1. BaY2O4 in Pnma: r2SCAN (remark: without LO-TO splitting) highest Γ-point phonon frequency 573 cm^-1
2. MnGa2 intermetallic in P-1, triclinic: r²SCAN+rVV10 maximum atomic magnetic moment μ_max 3.40 Bohr magnetons, volume magnetization μ_0M 0.00 T, magnitude of the spin polarization at the Fermi level 0.00 %, FM stabilisation energy against the most favourable competing order -175 meV per magnetic atom
3. barium telluride BaTe2 in I4/mcm, tetragonal, temperature: 300: HSE06 lattice thermal conductivity along the most conductive direction at 300 K from the Boltzmann transport equation with HSE06 1.32 W/(m·K), average isotopically pure lattice thermal conductivity at 300 K (BTE, HSE06) 1.32 W/(m·K), HSE06-BTE ratio of four-phonon to total scattering for heat-conducting modes at T = 300 K 10.0 %, cutoff MFP giving half of the total lattice thermal conductivity at 300 K by the BTE with the HSE06 hybrid functional 8.3 nm, κ_L along a at 300 K (HSE06, BTE) 1.32 W/(m·K), HSE06-BTE κ_l ∥ b at 300 K 1.32 W/(m·K)
4. hexagonal Pd2Ge: r2SCAN net magnetic moment μ 0.0 μB/atom
5. cation-ordered rock salt Li3NbO4: Boltzmann equation in r²SCAN mean relative phonon linewidth at 300 K (BTE, r2SCAN) 3.78 %
6. LiSrBi intermetallic in Pnma, orthorhombic: r2SCAN formation energy -1.0 eV per atom
7. lanthanum palladium antimonide LaPd4Sb2 in P42/mnm, tetragonal, (310) surface plane: r2SCAN γ_surf 1.1 J m⁻²
8. magnesium beryllium telluride MgBeTe2 in I-42d, tetragonal: an optimally tuned hybrid (PBE-based) tuned fraction of short-range exact exchange 40.3 %, spread of the Wannier function used for tuning 2.99 Å²
9. strontium zinc arsenide SrZn2As2 in P-3m1, trigonal: full matrix elements in PBEsol, on HSE06's bands electron mobility μ_e (full matrix elements) 330 cm²/Vs
10. copper mercury aluminum sulfide CuHg2AlS4 in I-4, tetragonal: AMSET without the carriers' screening of phonons (r²SCAN's bands fitted to HSE06's, with spin-orbit coupling) μ_h (AMSET, 600 K) 5 cm²/Vs, AMSET power factor S²σ at optimal hole doping at 600 K 12.8 μW/(cm K²), p-type Seebeck coefficient S (10¹⁹ cm⁻³, 600 K, AMSET) 517 uV/K, peak p-type ZT at 600 K with an assumed lattice thermal conductivity 0.56, hole drift mobility along the second-best axis at T = 600 K from AMSET 5 cm²/Vs, intrinsic hole–polar-phonon scattering rate at 600 K 293.1 per ps
11. MnAs2O6 in P-31m, trigonal: r2SCAN average volume per atom 10 Å3/atom
12. WC-type NbN, (30-31) surface plane: r2SCAN γ_surf 2.9 J m⁻²
13. TlCuPSe3 in P21/c, monoclinic: r²SCAN+rVV10 mass per unit volume 6.02 g/cm³, formation energy with respect to competing phases -11 meV/atom, atomization energy per atom 3.32 eV per atom
14. Cu2CdSnSe2S2 in C2: r²SCAN with independent particles and HSE06's gap, where absorption reaches 1 per μm absorption onset (α = 1 μm⁻¹) 0.96 eV
15. sodium samarium telluride NaSmTe2 in R-3m, rhombohedral: HSE06 (remark: 4f levels left out) calculated energy gap 1.8 eV
16. SrAg2SiS4 in I222, orthorhombic: r2SCAN r2SCAN electron-phonon coupling constant λ at a doping of 0.1 holes per atom 0.39, logarithmic average phonon frequency ω_log at 0.1 holes per atom in r2SCAN 9.6 meV, superconducting critical temperature T_c at a hole doping of 0.1 per atom (anisotropic theory, r2SCAN) 0.4 K, r2SCAN-calculated critical temperature for superconductivity at a hole doping level of 0.1 per atom 0.3 K
17. BaSeF in C2/m: Boltzmann equation in r²SCAN ratio of coherence conductivity κ_c to total lattice thermal conductivity κ_L at 300 K (BTE with the r2SCAN functional) 5.35 %, max-to-min anisotropy ratio of the phonon thermal conductivity at 300 K from r²SCAN BTE calculations 1.62, smallest eigenvalue of the κ_L tensor at 300 K (r2SCAN-BTE) 1.60 W/(m·K), mean relative phonon linewidth at 300 K (BTE, r2SCAN) 2.67 %, average κ_L (r2SCAN, 300 K) 2.19 W/(m·K)
18. CsCOF3 in P21/c, monoclinic: HSE06+D3 average volume per atom 18 Å3/atom
19. MgZn3S4 in P-43m: AMSET without the carriers' screening of phonons (r²SCAN's bands fitted to HSE06's, with spin-orbit coupling) fraction of electron scattering due to polar phonons in the pure crystal at 600 K 96 %, ratio of the maximum n-type power factor along the best axis to the worst-axis power factor at the same carrier concentration (AMSET, 600 K) 1.0, maximum n-type power factor along the best axis at 600 K (AMSET) 3.3 μW/(cm K²), electrical conductivity at an electron concentration of 10¹⁹ cm⁻³ and 600 K (AMSET) 79 S/cm, electron drift mobility μ computed using AMSET at a carrier density of 10¹⁹ cm⁻³ and 600 K 49 cm²/Vs
20. ilmenite-type MgMnO3: Boltzmann equation in r²SCAN ratio of coherence conductivity κ_c to total lattice thermal conductivity κ_L at 300 K (BTE with the r2SCAN functional) 1.48 %, mean fractional phonon linewidth ⟨Γ/ω⟩ at T = 300 K from r²SCAN 0.8 %
21. AlGeO3 in P-31m, trigonal: HSE06 with independent particles Abbe number ν_d calculated with HSE06 bands 44.6, independent-particle optical dielectric constant from the HSE06 band structure 3.09, optical absorption coefficient at 193 nm (HSE06 bands) 23.25 per μm
22. LiNbO3-type MgTiO3: Boltzmann equation in r²SCAN ratio of coherence conductivity κ_c to total lattice thermal conductivity κ_L at 300 K (BTE with the r2SCAN functional) 4.00 %, max-to-min anisotropy ratio of the phonon thermal conductivity at 300 K from r²SCAN BTE calculations 1.03, smallest eigenvalue of the κ_L tensor at 300 K (r2SCAN-BTE) 12.26 W/(m·K), mean relative phonon linewidth at 300 K (BTE, r2SCAN) 1.30 %, average κ_L (r2SCAN, 300 K) 12.49 W/(m·K); vs experiment: MgTiO3 (R-3): thermal conductivity = 6.7 W/(m K) (ceramic, 298 K, 1.7% porosity)
23. SrLaMnTaO6 in Pc, monoclinic: HSE06 strongest IR-active phonon frequency from the HSE06 hybrid functional 320 cm^-1, IR intensity of the strongest mode (HSE06) 959 km/mol per formula unit, volume-normalised total infrared band strength at the HSE06 level 75.67 km/mol per Å³, fraction of the total IR intensity in the strongest line (HSE06) 10 %, maximum phonon frequency ω_max at Γ (HSE06, no NAC) 771 cm^-1
24. CoBe intermetallic in Pm-3m, cubic, (210) surface plane: r2SCAN γ_surf 2.6 J m⁻²